First-principles data

When the (111) body-centered cubic K surface (film thickness 21.2 Å) is calculated with GGA-PBEsol, the calculated band gap is 0.00 eV. Experiment gives bulk K (bcc, Im-3m) a band gap of 0 eV (a metal, no gap). When a two-dimensional (2D) nanosheet of Bi₃SbS₆ is calculated with HSE06@PBE, the calculated band gap is 1.78 eV. We ran r²SCAN on Al₂MgO₄ spinel and found that its calculated band gap is 6.05 eV. We ran HSE06@PBE on a two-dimensional (2D) nanosheet of HgSnSe₂ (Cm, #8) (1 layer thick) and found that its calculated band gap is 1.96 eV.